Simulation summary

## amorphous TaN, without spin polarization
r2SCAN meta-GGA results
remark: a learned potential made the glass
mean net atomic charge of N from Bader analysis: -1.70 e
mean net atomic charge of Ta from Bader analysis: 1.70 e

## amorphous Ti42Si8N50, without spin polarization
r2SCAN meta-GGA results
remark: a learned potential made the glass
mean net atomic charge of N from Bader analysis: -1.82 e
mean net atomic charge of Si from Bader analysis: 1.97 e
mean net atomic charge of Ti from Bader analysis: 1.79 e